According to MS-PBEl, GaAu2Sr (11-20) in No. 194 (11.3 Å slab) has a work function of 3.47 eV.

At the r2SCAN+SOC level, the (10-10) surface of Mg3Y3Au2Ga in P-62m (13.1 Å film) (remark: doubtful: it includes the strain energy of another functional's geometry) shows a surface energy of 1.34 J/m².

According to DFT (PBEsol), the (100) surface of Au4Cu3 in I4/mmm (7.3 Å film) has a work function of 4.83 eV.

At the HSE06 hybrid DFT level, a neutral vacant Ba site in Ba2GeTe2F2 in No. 115 (28-atom host supercell) shows a theoretical gap between filled and empty levels of 0.197 eV.

At the DFT-LDA level, Sc2GeN in P63/mmc shows a density of states within about 0.2 eV of the Fermi level of 0.299 states/eV per atom.

According to HSE06 hybrid DFT, CaFePC in P4/nmm has a density of states within about 0.4 eV of the Fermi level of 0.243 states/eV per atom, a spin polarisation near the Fermi level of -6.96 % and a largest spin moment on one atom of 2.497 μB.

According to r2SCAN+rVV10, CsHO (100) in No. 62 (11.0 Å slab) has a surface energy of 0.35 J/m².

At the r2SCAN meta-GGA level, Ca on the Ba site in Ba2Se3 in No. 36 (site fraction 1/12) shows a substitution energy of 0.61 eV.

According to PBEsol+U, Bi on the Sn site (site 1 of 2) in Sn2ZnBeAs4 in No. 82 (site fraction 1/10) (remark: doubtful: the moment doesn't fit the electron count, so bands are partly filled on this k-mesh) has a net spin moment of the cell of 0.805 μB and a largest spin moment on one atom of 0.065 μB.

At the DFT (PBEsol) level, In4N2AsSb in No. 25 shows a density of states within about 0.4 eV of the Fermi level of 0.259 states/eV per atom.

At the r2SCAN+rVV10 level, S on the Te site (3-fold site) in GeBi2Te4 in No. 166 (site fraction 1/16) shows a lattice constant a of 4.308 Å, a lattice constant c of 41.91 Å, a mean distance from the doped site to its 3 nearest neighbours of 2.757 Å and a change in volume per atom of -1.391 %.

According to HSE06 hybrid DFT, neutral Sb on the Al site (site 2 of 2) in ordered Ga0.25Al0.75Sb in No. 25 (32-atom host supercell) has a theoretical gap between filled and empty levels of 0.401 eV.

At the r2SCAN meta-GGA level, vanadium on the Sn site in SnCdPSb in No. 24 (site fraction 1/8) shows a lattice constant a of 6.162 Å, a lattice constant b of 6.217 Å, a lattice constant c of 12.29 Å, a mean distance from the doped site to its 4 nearest neighbours of 2.490 Å and a change in volume per atom of -1.677 %.

At the r2SCAN meta-GGA level, Co on the Ni site (11-fold site) in NiV in No. 62 (site fraction 1/16) shows a density of states within about 0.4 eV of the Fermi level of 0.952 states/eV per atom.

At the HSE06 hybrid DFT level, Al2In3Ti3 in No. 189 shows a density of states within about 0.2 eV of the Fermi level of 0.615 states/eV per atom.

According to DFT-LDA, Zn2Pu in No. 227 has a magnetic moment of 1.79 μB per atom.

According to HSE06 hybrid DFT, Pt on the Pd site (next to 4 Ag and 8 Pd) in AgPd6Hf in No. 123 (site fraction 1/24) has a substitution energy of 0.13 eV.

According to DFT (PBEsol), CuRu2Sc3 in No. 123 has a bulk modulus of 130 GPa.

According to rev-vdW-DF2, ZnCaSrP2 (010) in No. 36 (8.0 Å slab) has an ionization energy of 2.83 eV.

According to r2SCAN meta-GGA, the neutral F interstitial in Ge15C in No. 1 (32-atom host supercell) has a density of states within about 0.4 eV of the Fermi level of 0.137 states/eV per atom.

According to DFT (PBEsol), PdPt4Zr (010) in No. 63 (11.9 Å slab) has a density of states within about 0.2 eV of the Fermi level of 0.759 states/eV per atom.

At the r2SCAN meta-GGA level, Bi substituting for Te (site 2 of 4) in BaCu6SeTe6 in P2 (1 in 12) shows a lattice constant a of 6.975 Å, a lattice constant b of 6.985 Å, a lattice constant c of 7.011 Å, a mean distance from the doped site to its 3 nearest neighbours of 2.716 Å and a change in volume per atom of 0.150 %.

At the r2SCAN meta-GGA level, the (11-20) surface of MgPbSSe in P-6m2 (6.0 Å film) shows a surface energy of 0.56 J/m².

At the DFT (PBEsol) level, HfY2N3 in No. 164 shows a volume of 13.1 Å³ per atom.